Simulation summary

tetragonal AlAg2BSe4 [I-4, #82], bromine incorporated on the selenium sublattice (Br_Se), 1/16 substitution by PBEsol -> total spin moment ms of the cell 0.926 μ_B, largest single-site spin moment (m_max) 0.192 μ_B
NiCuAl [Cmcm] by PET-OMat-S (machine-learned potential) -> ΔHf -0.4 eV/atom
triclinic In2ZnCu2S5 [P1, #1], mercury incorporated on the indium sublattice (Hg_In) (site 1 of 2), 1/8 substitution by r2SCAN -> lattice parameter a 3.898 Å, lattice constant b 5.492 Å, cell length c 10.34 Å, mean dopant–neighbour distance over the 4 closest atoms 2.549 Å, volume change per atom 0.127 %
SrRhNiGa2 [I-4m2], Pt substituting for Rh, 1 in 5 by r2SCAN -> energy of substitution -0.3 eV
trigonal Sn2AuCo3(10-10) surface [P-3m1, #164], 14.9 Å thick film by PBEsol -> net magnetic moment μ 0.4 μB per atom
trigonal Ga3In5TeSe7 [P3m1, #156], mercury incorporated on the indium sublattice (Hg_In) (site 5 of 5), 1/15 substitution by HSE06+D3(BJ) (remark: doubtful) -> computed max. energy gap near EF 0.872 eV
tetragonal PdPt9Hf2 [P4/mmm, #123] by r2SCAN -> lattice parameter a 3.979 Å, cell length c 11.97 Å
monoclinic Mo5Nb(010) surface [C2/m, #12], 6.7 Å thick film by r2SCAN+SOC (remark: doubtful) -> electronic density of states near the Fermi level (within about 0.2 eV) 0.899 states/eV per atom
InPt2Mg, (100) slab, t_film ≈ 8 Å, surface ∥ parent {110}_tet by HSE06 (remark: doubtful) -> electronic density of states near the Fermi level (within about 0.2 eV) 0.329 states/eV per atom
rhombohedral MgCN2(10-10) surface [R-3m, #166], 5.6 Å thick film by r2SCAN+rVV10 (remark: doubtful: the cells may differ in a second way, such as a distortion that only some of them made, so their differences needn't come from the stated change) -> computed minimum vertical band gap 1.859 eV
Ga2Al2As3Sb [P3m1], neutral As-on-Al antisite (site 1 of 2), 32-atom cell by HSE06 -> computed HOMO-LUMO gap 0.060 eV
NiPtFe, (100) slab, thickness t ≈ 8 Å (ordered-cell indices) by PBEsol -> lattice parameter a 4.543 Å, lattice constant b 7.778 Å, average distance from each atom to its closest neighbor 2.522 Å, thickness between the outermost atoms 6.400 Å
Ruddlesden-Popper ZrBa2O4(100) surface, 10.4 Å thick film by WC (remark: doubtful: it includes the strain energy of another functional's geometry) -> surface formation energy 1.0 J/m2
hexagonal La2O3 [P-3m1], neutral Li interstitial, 30-atom cell by r2SCAN -> total spin moment ms of the cell 1 μ_B, largest single-site spin moment (m_max) 0.064 μ_B
rhombohedral Hf2MgC(11-20) surface [R-3m, #166], 8.1 Å thick film by SevenNet-0 (machine-learned potential) -> surface formation energy 1.7 J/m2
hexagonal ZnPtSr(11-20) surface [P-6m2, #187], 4.3 Å thick film by r2SCAN -> vacuum work function 2.9 eV